Calculated properties

- first transition state in the aqueous cleavage of the In-O bond of In(OH)2(H2O)-OIn(OH)2(H2O) (a cluster model of In2O3) by acetic acid, 3 further explicit waters, etchant at 1 mol/L, a path on which the metal first binds the new group; at this point: In-O forms: ωB97M-V/SMD//B3LYP-D4 In–O(leaving group) Wiberg bond index 0.38, intrinsic atomic orbital (IAO) charge on the In center 1.59 e, net atomic charge of the leaving O from IAO population analysis -0.88 e, In-O Wiberg bond order (forming bond) 0.11
- transition state in the aqueous cleavage of the In-O bond of InF2(H2O)-OIn(OH)2(H2O) (a cluster model of In2O3) by acid hydrolysis with H3O⁺, 3 further explicit waters, etchant at 1 mol/L, hydrolysis; at this point: In-O breaks: ωB97M-V/SMD//B3LYP-D4 In–O(leaving group) Wiberg bond index 0.06, intrinsic atomic orbital (IAO) charge on the In center 1.69 e, net atomic charge of the leaving O from IAO population analysis -0.89 e
- the third transition state in the aqueous cleavage of the In-O bond of In(OH)2(H2O)-OGa(OH)2(H2O) (a cluster model of an oxide of In, Ga, Zn or Sn, such as IGZO or ITO) by H2O2 (keeping its O-O bond), 3 further explicit waters, etchant at 1 mol/L, a path on which the metal first binds the new group; at this point: In-O breaks: ωB97M-V/SMD//B3LYP-D4 In–O(leaving group) Wiberg bond index 0.05, intrinsic atomic orbital (IAO) charge on the In center 1.59 e, net atomic charge of the leaving O from IAO population analysis -0.87 e
- transition state 1 in the aqueous-phase In–O scission of the In2O3 model cluster In(OH)2(H2O)-OIn(OH)2(H2O) by NH3, 3 further explicit waters, etchant at 1 mol/L, a path on which the metal first binds the new group; at this point: In-N forms: ωB97M-V/SMD//B3LYP-D4 In–O(leaving group) Wiberg bond index 0.40, intrinsic atomic orbital (IAO) charge on the In center 1.58 e, net atomic charge of the leaving O from IAO population analysis -0.90 e, In-N Wiberg bond order (forming bond) 0.10
- third transition state in the aqueous cleavage of the In-O bond of In(OH)2(H2O)-OZn(OH)(H2O)2 (a cluster model of an oxide of In, Ga, Zn or Sn, such as IGZO or ITO) by HF with H3O⁺, 3 further explicit waters, etchant at 1 mol/L, its parts already together, a path on which the metal first binds the new group; at this point: In-O breaks: ωB97M-V/SMD//B3LYP-D4 In–O(leaving group) Wiberg bond index 0.06, intrinsic atomic orbital (IAO) charge on the In center 1.62 e, net atomic charge of the leaving O from IAO population analysis -0.82 e
- second intermediate species formed when an aqueous HF2⁻ ion breaks the indium–oxygen bond of the In2O3 model compound In(OH)2(H2O)-OIn(OH)2(H2O), 3 further explicit waters, etchant at 1 mol/L, a path on which the metal first binds the new group; at this point: with the bond whole and a new group other than water on the metal: ωB97M-V/SMD//B3LYP-D4 In–O(leaving group) Wiberg bond index 0.35, intrinsic atomic orbital (IAO) charge on the In center 1.59 e, net atomic charge of the leaving O from IAO population analysis -0.91 e
- first transition state in the aqueous cleavage of the In-O bond of In(OH)2(H2O)-OIn(OH)2(H2O) (a cluster model of In2O3) by oxalic acid, 3 further explicit waters, etchant at 1 mol/L, a path on which the metal first binds the new group; at this point: In-O forms: ωB97M-V/SMD//B3LYP-D4 In–O(leaving group) Wiberg bond index 0.41, intrinsic atomic orbital (IAO) charge on the In center 1.64 e, net atomic charge of the leaving O from IAO population analysis -0.89 e, In-O Wiberg bond order (forming bond) 0.09
- aqueous [In(OH)3-OSi(OH)3]⁻, before the bond indicated by the dash is attacked: ωB97M-V/SMD//B3LYP-D4 (remark: continuum solvation is poor at so high a charge) In–O(leaving group) Wiberg bond index 0.47, intrinsic atomic orbital (IAO) charge on the In center 1.62 e, net atomic charge of the leaving O from IAO population analysis -1.09 e, HOMO level -10.406 eV, energy of the lowest unoccupied molecular orbital (which may be diffuse) 0.214 eV
- third transition state in the aqueous cleavage of the In-O bond of In(OH)2(H2O)-OSi(OH)3 (a cluster model of a silicate of In) by F⁻, 3 further explicit waters, etchant at 1 mol/L, a path on which the metal first binds the new group; at this point: In-O breaks: ωB97M-V/SMD//B3LYP-D4 In–O(leaving group) Wiberg bond index 0.06, intrinsic atomic orbital (IAO) charge on the In center 1.63 e, net atomic charge of the leaving O from IAO population analysis -0.91 e
- transition state in the aqueous cleavage of the In-O bond of In(OH)2(H2O)-OSi(OH)3 (a cluster model of a silicate of In) by acid hydrolysis with H3O⁺, 3 further explicit waters, etchant at 1 mol/L, hydrolysis; at this point: In-O breaks: ωB97M-V/SMD//B3LYP-D4 In–O(leaving group) Wiberg bond index 0.11, intrinsic atomic orbital (IAO) charge on the In center 1.62 e, net atomic charge of the leaving O from IAO population analysis -0.89 e
- first transition state in the aqueous cleavage of the In-O bond of In(OH)2(H2O)-OIn(OH)2(H2O) (a cluster model of In2O3) by two HF, 3 further explicit waters, etchant at 1 mol/L, its parts already together, a path on which the metal first binds the new group; at this point: In-F forms and H transfer: ωB97M-V/SMD//B3LYP-D4 In–O(leaving group) Wiberg bond index 0.39, intrinsic atomic orbital (IAO) charge on the In center 1.63 e, net atomic charge of the leaving O from IAO population analysis -0.90 e, In-F Wiberg bond order (forming bond) 0.11
- transition state in the aqueous cleavage of the In-O bond of In(OH)F(H2O)-OIn(OH)2(H2O) (a cluster model of In2O3) by water, 3 further explicit waters, in pure water, hydrolysis; at this point: In-O breaks: ωB97M-V/SMD//B3LYP-D4 In–O(leaving group) Wiberg bond index 0.09, intrinsic atomic orbital (IAO) charge on the In center 1.64 e, net atomic charge of the leaving O from IAO population analysis -0.92 e